Simulation summary

Calculations on a C atom (in C2H6In; bonded to 3 H and In; one of 2 alike) of the adsorbed product of the step N-H* + InMe3 → N-InMe2* + CH4 on TiN(111), with a full layer of NH in the places of the next N (coverage 1.08 per nm²) with RPBE ΔSCF on r2SCAN+rVV10 geometries (remark: not checked against measurements; an idealized termination; the product may have lower forms; the hole is probably overscreened in this small cell) yield a ΔBE(C 1s) vs. C bonded to 3 H and In in InMe3(g) (adsorbate-free surface work function added) of -2.44 eV.
With r2SCAN molecular dynamics, we obtain for the Al PKA in cubic AlSb (space group F-43m) (4 Sb nearest neighbours, 144-atom supercell at 0 K, initial velocity ~3° from [110] and 38° from the vector to one of those neighbours, aimed to pass 0.2 Å from the Al atom 4.4 Å ahead) (remark: not checked against measurements; the damage lies in a narrow window, as a stronger kick left none; from the kinematics of one head-on collision with a free atom) a kinematic threshold energy E$_{th}$ of incident Xe ions for any lasting lattice damage of 20.2 eV and a threshold electron energy for any lasting knock-on damage of 125 keV.
With r2SCAN ΔSCF, we obtain for a Mg-on-Ga substitution complexed with a P vacancy in GaP (charge 0, atom: Ga with 3 P at 2.38 to 2.41 Å, 2.1 Å from the defect) (remark: such values missed their lab check, which had only other elements; one k-point can split like atoms by about 0.3 eV) a Ga 2p XPS chemical shift relative to the defect-free host of -0.11 eV, an initial-state contribution to the Ga 2p core-level shift relative to the perfect crystal of 0.13 eV and a final-state contribution to the Ga 2p core-level shift relative to the perfect crystal of -0.24 eV.
With r2SCAN, we obtain for a F-on-O substitution complexed with a Fe-on-Ga substitution in monoclinic Ga$_2$O$_3$ (global-minimum configuration found for each charge state) (remark: not checked against measurements) a V$_{rel}$ (q = +1, E$_F$ = VBM) of 2.9 Å^3 and a defect relaxation volume in charge state +1 at E$_F$ = E$_{CBM}$ of 10.1 Å^3.
Calculations on a Cd-on-Ga substitution complexed with a Si-on-Ga substitution in GaN (charge +1, spin 1/2, about C1 symmetry, nucleus: Ga with 4 N at 1.92 to 1.99 Å, 1.95 Å from the atom with the most spin) with HSE06 (remark: the isotropic part lacks core polarization) yield a ⁶⁹Ga principal hyperfine coupling constant (smallest in magnitude) of -92.6 MHz, an intermediate-magnitude principal value of the ⁶⁹Ga hyperfine tensor of -96.1 MHz and a principal value of A(⁶⁹Ga) with the greatest magnitude of -97.5 MHz.
Calculations on the etch step (*Ge)(*Si)SiF2 + F(g) → (*Ge)SiF3 + *Si• (F• breaking the Si-Si back bond; once the site has reacted with 1 F2; Ge in place of one of the site's Si neighbours) on mono-F-terminated Si(100)-(2×1) (one F bonded to each dimer atom) (periodic surface cell, 1.18 nm² in area) with r2SCAN+rVV10 (remark: this method missed its lab check on barriers; no saddle was found; semilocal DFT tends to lower or remove radicals' barriers; the path was followed in a higher electronic state) yield a transition-state energy relative to the initial state of the path of 0.00 eV.
Calculations on an In atom (bonded to 6 O; 3.38 Å from the defect) at interstitial H (charge -1; as H on metal; nearest metals Zn at 1.6 Å, Zn at 1.9 Å, In at 2.2 Å, Zn at 3.0 Å and In at 3.4 Å) in amorphous In-Zn mixed oxide with a molar In-to-Zn ratio of 1:2 with r2SCAN (remark: such values missed their lab check, which had only other elements; a learned potential made the glass; usually not the lowest form at this charge) yield a QCC C_Q for In-115 of -205 MHz and an electric-field-gradient (EFG) asymmetry η of 0.37.
Calculations on the reaction C(CH3)3* → H* + CH2C(CH3)2(g) (β-hydride elimination; the group's β H atom goes to the In atom that bore the alkyl) at two bonded surface atoms (In-C(CH3)3 and bare P) on otherwise clean 2×2 reconstruction of the InP(111)A face (slab model with a 1.80 nm² lateral cell) with r2SCAN+rVV10 (remark: the saddle covers only part of the step) yield a Bader charge on the reacting In atom in the transition state of 0.88 e and a Bader charge on the reacting H atom in the transition state of -0.21 e.
Calculations on an added rhodium atom in amorphous SiO$_2$ of normal density made by bond switching (charge state +2, E$_F$ at midgap, averaged over the lowest-energy site of each cell) with PBEsol on r2SCAN geometries (remark: not checked against measurements; the glass is a bond-switching model) yield a solution energy referenced to bulk Rh of 6.49 eV and an E$_{sol}$ vs. isolated Rh atom of -0.19 eV.
With HSE06, we obtain for a Ca-on-Hf substitution complexed with a W-on-Hf substitution in monoclinic HfO$_2$ (space group P2$_1$/c) (charge +1, spin 1/2, about C1 symmetry, nucleus: W with 7 O at 1.81 to 2.30 Å, part of the defect, 3.76 Å from the atom with the most spin) (remark: transition-metal guests' couplings missed their lab check; this charge is never the stable one; the isotropic part lacks core polarization; in a test radical the isotropic part was over 25% off the all-electron value) an axial part b of the tungsten-183 hyperfine interaction (A∥ = a$_{iso}$ + 2b) of -0.06 MHz.
With RPBE on r2SCAN geometries, we obtain for Pt in solid solution in hexagonal MoP (space group P-6m2) (rich limits from the elemental reference phases or the onset of spontaneous vacancy formation, neglecting secondary compound phases) (remark: the same calculation in r2SCAN missed its lab check; this route is in doubt) an equilibrium activation energy for diffusion by the Mo vacancy mechanism, relative to its most stable site (Mo-rich limit) of 5.86 eV and a P-rich equilibrium activation enthalpy of diffusion via V_Mo, with its most stable site as the zero of energy of 4.17 eV.
With rev-vdW-DF2, we obtain for the CH$_3$CH(CH$_2$)CH$_3$ adsorbate on the Al/Ru-terminated RuAl(110) facet a d$_{min}$(C–Ru), adsorbate C to surface Ru of 2.23 Å, a d$_{min}$(C–Al), adsorbate C to surface Al of 2.38 Å, a d$_{min}$(H–Ru), adsorbate H to surface Ru of 1.81 Å, a maximum C-H bond length within the adsorbate of 1.22 Å and a r$_{max}$(C–C), adsorbate-internal bonds of 1.53 Å.
With LAK ΔSCF on r2SCAN geometries, we obtain for an O atom (of a hydroxyl; neighbours In at 2.16 Å (which has 6 O), In at 2.17 Å (5 O), In at 2.33 Å (5 O); H at 0.990 Å; 0.99 Å from the defect) at interstitial H (charge +1; as a hydroxyl; nearest metals In at 2.6 Å, In at 2.6 Å, In at 2.7 Å, Zn at 2.8 Å and Zn at 2.9 Å) in amorphous In-Zn oxide (In:Zn = 2:1) (remark: a learned potential made the glass; without the cell's charged background, about 0.2 eV higher per unit of positive charge) an O 1s core-level shift (CLS) from the mean O binding energy in the pristine film of 2.14 eV.
Calculations on SnS-type SiGeSe$_2$ monolayer, SiSe side up and GeSe side down (uniform polarization switching, lattice not relaxed along the path) with PBEsol (remark: not checked against measurements) yield a polarization switching barrier of 44.40 meV per 4-atom cell.
Calculations on the reaction Ni(EtCp)* → Ni* + (EtCp)* on Al-terminated NiAl(100) with r2SCAN+rVV10//rev-vdW-DF2 (remark: this method puts whole depositions too far uphill) yield a Δ$_r$E for separately adsorbed species of 0.27 eV.
Calculations on a Cd vacancy complexed with an interstitial H atom in CdTe (charge +1, Cs symmetry, local vibrational mode: the 2nd highest of 3 found about its light atoms, a bend or wag of H across its bond to Te) with HSE06 at r2SCAN's lattice yield a harmonic mode frequency ω (64-site supercell, Brillouin zone sampled at one point) of 412 cm-1.
With harmonic transition-state theory on RPBE//rev-vdW-DF2, we obtain for the reaction Ni(CO)4* → Ni(CO)3* + CO* on Ni-terminated δ-Ni2Si(100) (axes b < a < c) precovered with 5.7 CH3 per nm² (slab area 1.05 × 10⁻¹⁴ cm² per cell) (remark: the layer rearranges into a higher form than its reference, and a lower one may exist; it may split as it lands; the saddle is mainly another motion than the bond's breaking; may be too fast, as any rise to the separated fragments isn't counted; the reactant is unbound in this method, so this means little) a log₁₀ of the forward rate constant k$_f$ (s⁻¹) at 200 °C of 7.4, a log₁₀ of the forward rate constant k$_f$ (s⁻¹) at 300 °C of 8.2 and a log₁₀ of the forward rate constant k$_f$ (s⁻¹) at 400 °C of 8.8.
With r2SCAN + harmonic transition-state theory, we obtain for a Si3≡Si• dangling bond near the Al$_2$O$_3$/Si(001) interface (0.5 Å into the Si from interface 2, the lower (001) face of Si against Al2O3, total charge 0, reaction: Si-H + H2O → Si-OH + H2) (remark: one path at one site in one model; only H's modes are counted; no tunnelling; not checked against measurements) a hydrogen/deuterium rate ratio of the back reaction at 125 °C of 2.1 and a hydrogen/deuterium rate ratio of the back reaction at 400 °C of 2.1.
Calculations on the reaction Si-CH3 + H2S → Si-SH + CH4 of one molecule with one Si-CH3 bond in OSG (SiCOH) with one methyl group per Si atom (modeled as Si$_{22}$C$_{22}$O$_{33}$H$_{66}$) (lowest identified by screening such bonds) with r2SCAN+rVV10 (remark: barely checked against measurements; the glass is a bond-switching model; probably about 0.2 eV too low, to judge by coupled cluster on molecules) yield a transition-state energy relative to the gas-phase molecule and pristine glass of 1.82 eV.
With PBEsol on HSE06 geometries, we obtain for F on O's site next to a vacancy of O in hexagonal La2O3 (space group P-3m1) (charge -3, spin 1, on the O site with 6 La at a mean 2.73 Å and the O site with 4 La at a mean 2.39 Å, about C1 symmetry, nucleus: La with 6 O at 2.41 to 2.94 Å, 3.71 Å from the atom with the most spin) (remark: hardly checked against measurements for such a metal; the ground state is unsure; the orbital term is left out, and may be large; the isotropic part lacks core polarization) an isotropic hyperfine constant a$_{iso}$ of ¹³⁹La of -0.64 MHz and an anisotropic HF constant b of ¹³⁹La (defined by A∥ = a + 2b) of -3.10 MHz.
With RPBE//rev-vdW-DF2, we obtain for the reaction Hf(MeCp)2* → Hf(cyclo[C(CH2)CHCHCHCH])(MeCp)* + H* on Si-terminated HfSi(210) (axes b < c < a) (remark: this method puts whole depositions too far uphill; an adsorbate's ring lies on the surface, and has nearly left its metal) a Δ$_r$E for separately adsorbed species of -0.09 eV.
Calculations on an O atom (neighbours Ga at 1.97 Å (which has 5 O), Ga at 2.02 Å (5 O), In at 2.29 Å (6 O), In at 2.31 Å (6 O)) in amorphous mixed oxide of indium, gallium and zinc in the atomic proportions 2:3:1 (defect-free melt-quenched model 2, after rearrangement to a lower-energy configuration, 1 eV broadening, energies calibrated against the measured peak of ZnO) with r2SCAN with a full core hole (remark: such values missed their lab check; a learned potential made the glass) yield an oxygen K-edge photoabsorption onset (defined by σ reaching 0.25 Mb) of 532.33 eV, a normalized first moment of the O K-edge XAS spectrum over 528–548 eV of 538.35 eV, an O K-edge XANES peak energy (peak 1 of 3) of 533.8 eV, an absorption peak position E$_{peak}$ at the O K edge (peak 2 of 3) of 538.3 eV and an energy of the 3rd of 3 peaks in the O K-edge XAS spectrum of 542.4 eV.
With r2SCAN + T-matrix, we obtain for Mg on C's site in 4H-SiC (space group P63mc) (4H polytype, quasi-cubic (k) C site, neutral, Mg relaxed off the site, like an interstitial beside a vacancy) (remark: not checked against measurements) a lowest resonance frequency in phonon scattering from the phase shifts, including broad resonances of 6.0 THz.
Calculations on a C-on-Al substitution complexed with a Mg-on-Al substitution in alpha-Al$_2$O$_3$ (charge +2, spin 1, about C1 symmetry, nucleus: Mg with 6 O at 1.94 to 2.25 Å, part of the defect, 1.97 Å from the atom with the most spin) with DD-PBE0 on HSE06 geometries (remark: the isotropic part lacks core polarization) yield an A$_{iso}$(²⁵Mg) of 1.28 MHz and a b(²⁵Mg) = (A∥ − a)/2 of -0.18 MHz.
Calculations on substitutional Mg complexed with substitutional Sn in cubic diamond (C) (charge -1, spin 1/2, about C1 symmetry, nucleus: C with 4 C at 1.51 to 1.55 Å, 2.26 Å from the atom with the most spin) with DD-PBE0 on HSE06 geometries yield a ¹³C isotropic hyperfine parameter a$_{iso}$ of 30.3 MHz, a dipolar part of the ¹³C hyperfine interaction, (A∥ − A$_{iso}$)/2 of 1.86 MHz and a spin density integrated over the atom's Voronoi cell of 0.021 electrons.
With transition-state theory on r2SCAN+rVV10, we obtain for the reaction Sn-O + H2O → Sn-OH + H-O of one molecule with one Sn-O bond in a-SnO$_2$ (one bond chosen as representative, 2.04 Å long, coordination 7 O at the attacked Sn and 3 Sn at the leaving O, angles to the bond at that O 109° and 133°) (remark: not checked against measurements; a learned potential made the glass; other bonds change too; includes the molecule's move from another atom, where it may react more easily; rough, as the saddle's unstable mode wasn't resolved; no tunnelling or back reaction) a log10(A/s⁻¹) at 25 °C (ZPE term included in A) of 13.4, a log10(A/s⁻¹) at 400 °C (ZPE term included in A) of 13.1 and a log10(A/s⁻¹) at 900 °C (ZPE term included in A) of 13.0.
Calculations on a Zn atom (neighbours O at 1.96, 1.99 and 1.99 Å; H at 1.65 Å; nearest metal Zn at 2.81 Å; 1.65 Å from the defect) at an O vacancy holding two H (charge +2; as one H on metal and a hydroxyl; the missing O was bonded to 1 Ga and 3 Zn; nearest metals Zn at 1.9 Å, Zn at 2.0 Å, Zn at 2.3 Å, Ga at 3.1 Å and Zn at 3.4 Å) in amorphous In-Ga-Zn oxide (In:Ga:Zn = 2:1:3) with r2SCAN ΔSCF (remark: not checked against measurements; a learned potential made the glass; without the cell's charged background, about 0.2 eV higher per unit of positive charge) yield a Zn 2p core-level shift (CLS) from the mean Zn binding energy in the pristine film of -0.11 eV.
Calculations on a Ga atom (bonded to 5 O; 2.77 Å from the defect) at interstitial H (charge +1; as a hydroxyl; nearest metals Ga at 2.4 Å, Ga at 2.4 Å, Ga at 2.8 Å, Zn at 3.0 Å and Ga at 3.1 Å) in amorphous mixed oxide of indium, gallium and zinc in the atomic proportions 1:4:1 with HSE06 on r2SCAN geometries (remark: such values missed their lab check; a learned potential made the glass) yield a ⁷¹Ga quadrupole coupling constant (C_Q) of 18.4 MHz.
Calculations on an interstitial Ga atom in cubic CaF$_2$ (lowest-energy state along the hop path) with r2SCAN (remark: depends on the cell's size; not checked against measurements) yield a min eig(P$_{ij}$), elastic dipole tensor, q = +3, E$_F$ − E$_{VBM}$ = 0 (positive for expansion) of 12.1 eV, an elastic dipole P$_{mid}$ (intermediate eigenvalue, positive for outward expansion of the crystal), charge +3, E$_F$ = VBM of 18.9 eV and a largest eigenvalue of the defect force-dipole tensor at charge +3, with the Fermi level at the valence band edge (positive when the defect expands the lattice) of 21.1 eV.
Calculations on the gas-phase protolysis Al(NH2)F2 + NH3 → Al(NH2)2F + HF with ωB97M-V//ωB97X-D3(BJ) yield an enthalpy of reaction at 298 K of 90.3 kJ mol⁻¹, a Gibbs free energy of the products relative to the reactants at 100 °C and 1 bar of 91.3 kJ mol⁻¹, a Gibbs free energy of the products relative to the reactants at 200 °C and 1 bar of 91.2 kJ mol⁻¹, a Gibbs free energy of the products relative to the reactants at 300 °C and 1 bar of 90.8 kJ mol⁻¹ and a Gibbs free energy of the products relative to the reactants at 400 °C and 1 bar of 90.2 kJ mol⁻¹.
With HSE06, we obtain for interstitial O near the interface of amorphous ZrO2 on amorphous Al2O3 (1.5 Å into the amorphous Al2O3 from interface 1, bonded to 1 Al + 3 Zr at charge +2, bonded to 3 Al + 1 Zr at charge -2, Fermi level at the VBM of amorphous ZrO2, against O2 molecules) (remark: one site in one model; not converged with the cell's size; not checked against measurements) an E^f (q = -1) of 2.91 eV.
With PBEsol on HSE06 geometries, we obtain for a N-on-O substitution complexed with a Sr-on-Hf substitution in HfO$_4$Zr (space group Pc) (polar orthorhombic phase, Hf and Zr in alternate (001) planes, charge +2, spin 1/2, on the O site with 2 Hf and 1 Zr at a mean 2.11 Å, about C1 symmetry, nucleus: Zr with 6 O at 1.99 to 2.48 Å and 1 N at 2.23 Å, 2.23 Å from the atom with the most spin) (remark: the isotropic part lacks core polarization) a Zr-91 spin-dipolar hyperfine constant A$_{dip}$ (A∥ = A$_{iso}$ + 2A_dip) of -6.03 MHz.